Calculated properties

crystal  space group  case  theory  remark  net spin moment of the cell [μB]  largest spin moment on one atom [μB]
WMoS2Se2  P3m1  neutral sulfur-on-molybdenum antisite defect, supercell of 24 atoms  DFT-HSE06  doubtful  0.500  0.104
Li2SbNbO6  R3  neutral niobium vacancy, supercell of 40 atoms  DFT-PBE  -  5  0.649
H2NiO2  P-3m1  N substituting for O, under +0.75% of biaxial strain in the (0001) plane, 8.33% N  DFT (LDA)  -  11  1.572
ScGaO3  Cm  mercury-on-scandium substitution (6-fold site), 1 of 6 replaced  r²SCAN+D3(BJ)-ATM  -  1  0.192
calcite-type GaBO3  -  tin-on-gallium substitution, 1 of 8 replaced  DFT-PBEsol  -  0.926  0.177
SnGeO4  Cmmm  neutral Ge vacancy, 24-atom cell  PBEsol+D3(BJ)  -  3.938  0.472
NaBiTi2O6  C2/m  fluorine-on-oxygen substitution (3-fold site), 1 of 18 replaced  DFT-r2SCAN  -  1  0.117
CdI2-type MgBr2  -  selenium-on-bromine substitution, biaxial ε_∥ = -0.5% on (0001), doping level 1/18  r²SCAN+D3(BJ)  -  1  0.481